Simulation summary

- CoPtF6 (R-3): revM11 theoretical energy gap 10.12 eV
- VIrCo (P63/mmc): MS2 theoretical energy gap 0.00 eV
- SnZnSe2 (R3m), at 1 GPa: r2SCAN+D3(BJ) frequency of the lowest Γ-point optical mode (negative values denote imaginary frequencies) 38.36 cm⁻¹
- RhPdZnAl (P4mm): HISS mean atomic volume 13.5 Å3/atom
- Na2HOBr (P21/m): PBEsol+D3 mean atomic volume 16.0 Å3/atom
- AgCuF6 (P312), under +1.2% shear between [11-20] and [1-100]: HSE06 net magnetic moment μ 0.00 μB/atom
- CsVI6 (C2/m): N12-SX theoretical energy gap 0.00 eV
- Zr2MoCu (P4/mmm): r2SCAN+SOC mean atomic volume 18.0 Å3/atom
- NbNi2 (Cmcm), +1.6% biaxial strain parallel to (001): HSE06 theoretical energy gap 0.00 eV
- TbCuP2 (I-4m2): HSE06 net magnetic moment μ 1.51 μB/atom
- AgInGeSe4 (I-4), +0.5% uniaxial strain along [001]: r²SCAN mean atomic volume 26.7 Å3/atom
- V3Se (Pm-3n), cell parameters taken from Nb3Se: GGA-PBEsol (remark: without LO-TO splitting) highest phonon wavenumber at q = 0 (without LO–TO splitting) 173 cm⁻¹
- ZnBi2Te (R3m): SevenNet-0+D3(BJ) (machine-learned potential) mean atomic volume 33.5 Å3/atom
- ScNbO4 (C2/m): r2SCAN+D3(BJ)-ATM reciprocal of the direction-averaged inverse hole effective mass 5.691 m₀
- MnNiO2 (Cmmm): SevenNet-0 (machine-learned potential) maximum zone-centre phonon frequency ω_max of the modelled cell 425.5 cm⁻¹
- NbRuAs (F-43m): PBEsol on HSE06 bands + spin-orbit coupling orientation-averaged electron mobility at 300 K 544.2 cm² V⁻¹ s⁻¹, orientation-averaged mobility of holes at 300 K 140.5 cm² V⁻¹ s⁻¹
- LiZnBO3 (P-1): M06-2X theoretical energy gap 8.83 eV
- TaIr (Cmmm), cell parameters taken from VIr: LDA D(E) averaged from about 0.2 eV below to about 0.2 eV above EF 0.633 states/eV per atom, mean Fermi velocity ⟨vF⟩ 4.331 10⁵ m/s
- Sc3Se2S (Immm), -1% uniaxial strain along [001]: r²SCAN unit cell dimension a 3.823 Å, cell parameter along the b axis 5.345 Å, length of lattice vector c 11.42 Å, volumetric mass density 4.624 g/cm³, mean NN distance 2.610 Å, minimum first-shell distance around Se 2.688 Å
- InSnSb (P63mc), +2.4% strain along [0001], no Poisson relaxation: r²SCAN mean NN distance 3.052 Å, minimum first-shell distance around In 3.159 Å, maximum distance from In to its first-shell neighbors 3.259 Å
- hafnon (hafnium silicate): LDA E_form -3.63 eV/atom [experiment: formation enthalpy = -2050.6 kJ/mol (hafnon (zircon structure), 298 K, drop solution calorimetry)]
- Ca4NPTe (Cmcm): r2SCAN+rVV10 electron band mass 0.34 m₀
- Ba4Hf3PbO12 (P4/mmm): GGA-PBEsol (remark: without LO-TO splitting) highest phonon wavenumber at q = 0 (without LO–TO splitting) 739 cm⁻¹
- TiBiSe2 (P-6m2): r²SCAN mean atomic volume 24.7 Å3/atom
- defect zinc-blende Si3P4: vdW-DF mean atomic volume 20.0 Å3/atom
- CsInCl2 (C2/c): PET-OMat-S (machine-learned potential) (remark: doubtful: it relaxed to a cell whose proportions differ from the given one's by over 8%) E_form -1.55 eV/atom
- In4GaAsSb4 (Imm2), -2.4% biaxial strain parallel to (001): PET-OMat-S (machine-learned potential) (remark: without LO-TO splitting) highest phonon wavenumber at q = 0 (without LO–TO splitting) 205 cm⁻¹
- Li2CdSiSe4 (I-42m): r²SCAN reciprocal of the direction-averaged inverse hole effective mass 1.266 m₀
- Sc3AlO (Pmmm): GGA-PBEsol polycrystalline longitudinal sound velocity 6.868 km/s, transverse sound velocity vt of the polycrystalline aggregate 3.830 km/s, θD from the mean sound velocity 496.6 K
- Ti4Fe (I4/m), 6 GPa: PET-OMat-S (machine-learned potential) frequency of the lowest Γ-point optical mode (negative values denote imaginary frequencies) 73.29 cm⁻¹
- TlGaSe2 (thallium gallium diselenide) (Pmn21): r²SCAN E_form -0.44 eV/atom
- W2AlC (P63/mmc): GGA-PBEsol mean atomic volume 13.1 Å3/atom